CdZrO3 (cadmium zirconate) in R-3, rhombohedral, at a pressure of 6 GPa by LDA -> atomic volume 12.2 Å^3/atom
Lu2Ge2O5 in P-3m1, trigonal by HSE06 -> R at 589 nm 23.66 %, RI at 589 nm 2.787, optical constant k at λ = 589 nm 0.512, RI at 193 nm 2.076, optical constant k at λ = 193 nm 1.945
Sc2AsTe in P63/mmc, hexagonal by PBEsol -> formation energy -1.41 eV/atom
Zn6Co3Ta2Hf in Cmm2, orthorhombic by r2SCAN -> calculated E_gap 0.00 eV
NiZrGe in P4/nmm, tetragonal by PBEsol -> atomic volume 15.5 Å^3/atom
C4H5N3O2 in P1, triclinic, at a pressure of 6 GPa by r²SCAN+D3(BJ) (remark: doubtful) -> conduction-band effective mass 2.14 m_0
TiNb4C4 in I4/m by HSE06 -> calculated E_gap 0.00 eV
Pd7Ag in Fm-3m by HSE06 -> atomic volume 15.2 Å^3/atom
CoRu2W in R-3m, rhombohedral by PET-OMat-S (machine-learned potential) -> formation energy 0.20 eV/atom
In2AlCu3Pt6 in C2/m, monoclinic by r2SCAN -> lowest zone-center optical phonon frequency (negative if imaginary) 58.12 1/cm
Al2Se3S2 in Cm, +2% uniaxial strain along [010], other dimensions held by PBEsol -> conduction-band effective mass 0.63 m_0
LaSn2BiO6 in R-3 by PBEsol -> hole effective mass m_h* harmonically averaged over directions 1.831 m_0
Pd6Sc2B in Fm-3m, cubic by PBEsol -> atomic volume 14.7 Å^3/atom
CFN in Imm2 by B1WC -> calculated minimum direct band gap 7.847 eV
rutile ruthenium dioxide, under +4.5% shear between [110] and [001] by PBEsol -> density of states within about 0.2 eV of the Fermi energy 0.588 states/eV per atom, energy relative to the unstrained structure 7.480 meV atom⁻¹, shear stress σ_s 5.183 GPa
Ti2Nb3Ta2 in R-3m, rhombohedral by HSE06 -> density of states within about 0.2 eV of the Fermi energy 1.149 states/eV per atom
Hf2TiSe6 in C2/m, +1% uniaxial strain along [010], other dimensions held by LDA (remark: doubtful: the gap is so narrow that the bands may be crossed or inverted) -> calculated minimum direct band gap 0.044 eV
Si2Ge3 in R3m, at 1.5 GPa by PBEsol -> atomic volume 21.2 Å^3/atom
YbFCl in P4/nmm, tetragonal, at a pressure of 3 GPa by PBEsol -> hole effective mass m_h* harmonically averaged over directions 1.010 m_0, median ħω of optical transitions 10.41 eV
Cd3Zn4SSe6 in Cm, -0.75% uniaxial strain along [010] by HSE06 -> calculated E_gap 1.89 eV
Pd2Si3 in P63/mmc, hexagonal by PBEsol+DMFT -> largest long-lived d-shell local moment in the paramagnetic state 0.019 μ_B, largest instantaneous d-electron local moment 0.783 μ_B, QP mass enhancement 1.008
Fe2CoB2 in P4/mbm by r2SCAN (remark: doubtful) -> atomic volume 8.7 Å^3/atom
FeB-type titanium monoboride by HSE06 -> B_0 229 GPa
GaNa3Te4 in I-42m, tetragonal by HSE06 -> formation energy -0.45 eV/atom